Simulation summary

* AgMg2ZnGaTe5 in C2221: r²SCAN+rVV10 V/N 31.0 Å³ per atom
* Al<sub>7</sub>GeW<sub>12</sub>O<sub>48</sub> in #1: DFT-HSE06 calculated bandgap energy 2.91 eV
* CdS in #12: r²SCAN+rVV10 weighted surface energy of the Wulff shape 0.46 J/m2, dominant facet family's share of the equilibrium crystal shape (ECS) area 30 %, equilibrium crystal shape (ECS) flatness 1.11, particle elongation (Gibbs–Wulff construction) 1.16, equilibrium crystal shape (ECS) sphericity Ψ 0.90, energy of formation for a particle 5 nanometres in size -0.634 eV per atom
* AlCrO<sub>3</sub> in #155: DFT-r2SCAN largest site-resolved magnetic moment 2.37 μB, magnetization 0.00 T, magnetic energy difference ΔE = E<sub>other</sub> − E<sub>FM</sub> (lowest-energy other order) -47 meV per magnetic atom